Calculated properties

OsMg₂Tl₃O₉ [P3̄c1, No. 165] by HSE06 hybrid DFT (remark: the magnetic order is undecided) => largest atomic moment 1.40 μB, magnetisation 0.00 T
TcMo₂O₈ [C2/m, No. 12] by r2SCAN+U => largest atomic moment 1.49 μB, magnetisation 0.00 T, lead of parallel spins over the best other order -96 meV per magnetic atom
TcTi₂O₆ [P4̄2₁m, No. 113] by r2SCAN+U => largest atomic moment 1.59 μB, magnetisation 0.00 T, lead of parallel spins over the best other order -102 meV per magnetic atom
HfMnLaO₅ [C2, No. 5] by r2SCAN+U (remark: the magnetic order is undecided) => largest atomic moment 3.53 μB, magnetisation 0.48 T, size of the spin polarisation at Fermi level 100 %, lead of parallel spins over the best other order 0.0 meV per magnetic atom